First-principles data

orthorhombic Hf2ZrNbN4 in Cmmm by PBE → mean density of states in a window of roughly ±0.2 eV centred on E_F 0.374 states/eV per atom